Computed values

Calculations on TiMoRu3Co3 (space group P-4m2, No. 115) with r2SCAN-L yield a density of states within about 0.2 eV of the Fermi level of 1.076 states/eV per atom. Calculations on Sr4Au4BiSb3 (space group P-43m) with DFT (LDA) yield a density of states within about 0.4 eV of the Fermi level of 0.093 states/eV per atom. With MACE-MPA-0 (machine-learned potential), we obtain for BaSrLaHfO6 (space group Cm, No. 8) (remark: doubtful: the cell and its end members may not have kept one structure) an energy of mixing from Ba2LaHfO6 and Sr2LaHfO6 in the C2/m structure of 3.759 meV/atom. Calculations on Sc3Zr (space group P-6m2, No. 187) with DFT-PBEsol yield an energy of formation of 0.00 eV per atom.